DFT results

formula, theory, remark, binding energy of the free neutral atom to the sheet (positive if bound) [eV]
H adatom defect in free-standing monolayer WSe2 (2H phase), r²SCAN+rVV10, the same atoms are lower as another defect; not checked against measurements, 0.37